Computed values

crystal & space group & case & theory & remark & result \\
\hline
Nb$_6$Mo$_5$W & Imm2 & - & HSE & - & density of states within about 0.4 eV of the Fermi level 0.596 states/eV per atom; energy of mixing from NbW and NbMo in the Fd-3m structure -0.577 meV/atom \\
rock salt zirconium monophosphide & - & - & LDA & - & density of states within about 0.4 eV of the Fermi level 0.426 states/eV per atom \\
cupric oxide (CuO) & P3$_2$21 & - & HSE06+D3(BJ) & - & density of states within about 0.4 eV of the Fermi level 0.400 states/eV per atom; highest zone-centre vibration of the computed cell 524.6 cm⁻¹ \\
Ca$_2$Pt$_5$AuAl$_4$ & Cmmm & under uniaxial strain of +1.5% in the [001] direction, other dimensions fixed & WC & doubtful & density of states within about 0.4 eV of the Fermi level 0.323 states/eV per atom; energy relative to the unstrained cell 3.450 meV/atom \\